{"compound": "AgCuIn4", "space_group": "P4/mmm", "method": "DFT (r2SCAN)", "heat of formation [eV/atom]": -0.1}
{"compound": "Mo3Nb2Ti", "space_group": "Cmm2", "method": "MACE-MPA-0 (machine-learned potential)", "heat of formation [eV/atom]": 0.0}
{"compound": "AuInNiPd", "space_group": "Pmmm", "method": "DFT (r2SCAN)", "heat of formation [eV/atom]": -0.3}
{"compound": "NaSr2AcTe2Se2", "space_group": "P2/m", "method": "DFT (LDA)", "heat of formation [eV/atom]": -1.7}